With DD-PBE0 on HSE06 geometries, we obtain for the Sr–S complex (Sr_Hf–S_O) in baddeleyite-type hafnium dioxide (charge +1, spin 1/2, on the O site with 3 Hf at a mean 2.08 Å, about C1 symmetry) (remark: this charge is never the stable one) a total hafnium spin population of 0.01 electrons, a total oxygen spin population of 0.48 electrons, a total sulfur spin population of 0.48 electrons and a total strontium spin population of 0.02 electrons.